Computed values

[GLLB-SC] Cs2HgF4 (I4/mmm), at 2 gigapascals: electron effective mass = 0.67 m₀
[DFT (PBE)] Rb3AgO2 (R-3c): electron effective mass = 0.66 m₀